Q: What does DFT (r2SCAN) give for an O vacancy near the interface of amorphous Al2O3 on amorphous In3GaZn2O8 (5.2 Å into the amorphous Al2O3 from interface 1, total charge +1, reaction: H in the O vacancy → the vacancy + H on a nearby anion) (remark: one path at one site in one model; not checked against measurements)?
A: The forward barrier height is 3.47 eV, the reverse barrier is 1.29 eV and the ΔE_rxn is 2.18 eV.

Q: What does hybrid DFT (HSE06) give for a dangling bond of Ge3≡Ge• type near the Ge(001)/GeO2 interface (1.5 Å into the Ge from interface 2, total charge +1, reaction: Ge-H + H on an anion → bare Ge + H2) (remark: one path at one site in one model; the reactants have a lower arrangement; not checked against measurements)?
A: The forward barrier height is 0.93 eV.